BaPbHf2O6 (space group #225)
functional: r2SCAN
bulk modulus: 179 GPa

Zr2BeGe3Se (space group #129)
functional: r2SCAN
bulk modulus: 116 GPa